First-principles data

| Formula | Symmetry | Case | Theory | Remark | Result | experimental value |
|---|---|---|---|---|---|---|
| Ag6NiO4 | P6_3mc | - | PBE+U | - | energy of formation -0.24 eV per atom | - |
| Co4RuNi | P-6m2 | - | MACE-MPA-0 (machine-learned potential) | - | energy of formation 0.09 eV per atom | - |
| MoAg | Pm-3m | - | TPSS | doubtful: it includes the strain energy of another functional's geometry | energy relative to the Pmma structure 453.2 meV/atom | - |
| AuPbAs | P2_13 | - | SOGGA | - | volume 22.8 Å³ per atom | - |
| HfWSiGe | P21/m | - | optB88-vdW | - | energy of formation -0.13 eV per atom | - |
| Ga2Al3BAs6 | Cm | +2.4% biaxial strain in the (010) plane, other dimensions held | M08-SO | - | calculated band gap 3.28 eV | - |
| Rb3TcO4 | I-42m | -1% uniaxial strain along [100] | MACE-MPA-0 (machine-learned potential) | - | volume 22.2 Å³ per atom | - |
| La2PtAs2 | P6_3/mmc | +1.5% biaxial strain in the (0001) plane | PET-OMAD-S (machine-learned potential) | - | volume 24.8 Å³ per atom | - |
| SnSe | R-3m | - | RPA@r²SCAN | - | energy of formation -0.40 eV per atom | SnSe (Pnma): formation enthalpy -86.4 kJ/mol |
| LaCoPb6 | P4/mmm | - | BEEF-vdW | - | volume 31.3 Å³ per atom | - |
| LiScInAl | Pmmm | - | DFT-r2SCAN | - | volume 19.5 Å³ per atom | - |
| BaAg2HfTeS2Se | P1 | - | DFT-PBEsol | - | mean electron mass 0.94 electron masses | - |
| C7H7ClN2O | P-1 | - | r²SCAN+D3(BJ) | - | density 1.607 g/cm³; mean distance to the nearest neighbour 1.174 Å; lattice constant a 6.998 Å; lattice constant b 7.573 Å; lattice constant c 8.173 Å; mean distance from the Cl site to its first shell of neighbours 2.018 Å | - |
| MnRh2S4 | Fd-3m | - | DFT-PBEsol | - | shear modulus (Hill average) 40.54 GPa; Young's modulus (Hill average) 106.4 GPa; largest spin moment on one atom 3.661 μB; Poisson's ratio (Hill average) 0.312; longitudinal speed of sound in a polycrystal 5.219 km/s | - |
| Li3AsSe4 | P-43m | - | DFT-r2SCAN | - | volume 23.8 Å³ per atom | - |
| Ba5AgZn4 | P4/mmm | - | DFT-r2SCAN | - | volume 33.9 Å³ per atom | - |